compound & symmetry & system & method & elastic strain energy [meV/atom] & applied uniaxial stress (σ > 0 for tension) [GPa] \\
\hline
RbYCr$_{2}$O$_{6}$ & P4/mmm, tetragonal & -3.6% uniaxial strain along [100] & MACE-MPA-0 (machine-learned potential) & 8.345 & -6.537 \\
InAlN$_{2}$ & P3m1, trigonal & +0.75% uniaxial strain along [0001] & r2SCAN & 0.653 & 2.275 \\